compound, space group, theory, remark, mixing energy relative to Ag2MoO4 and Ag2WO4 in the Fd-3m structure [meV per atom]
Ag4MoO8W, "F-43m, No. 216", HSE, doubtful: the cell and its end members may not have kept one structure, -0.135